Simulation summary

| crystal | symmetry | system | method | remark | d(Hf–C) of the most stretched bond at tensile strain ε = 10% [Å] | d(Hf–C) of the most stretched bond at tensile strain ε = 12.5% [Å] | d(Hf–C) of the most stretched bond at tensile strain ε = 15% [Å] | d(Hf–C) of the most stretched bond at tensile strain ε = 17.5% [Å] | d(Hf–C) of the most stretched bond at tensile strain ε = 20% [Å] | d(Hf–C) of the most stretched bond at tensile strain ε = 22.5% [Å] |
|---|---|---|---|---|---|---|---|---|---|---|
| hafnium carbide | Fm-3m | tensile loading in the [100] direction, uniaxial stress state | r2SCAN | past the first instability in r2SCAN | 2.552 | 2.610 | 2.668 | 2.726 | 2.784 | 2.842 |